Simulation summary

Task: estimate the r2SCAN, against HSE06's band edges result for Co on B's site in B4C in Cm.
Answer: depth of the donor charge transition level from the CBM 2.80 eV, acceptor energy level EA measured from the top of the valence band 2.34 eV and depth ΔE of the deepest defect level from the closer of Ec and Ev 1.46 eV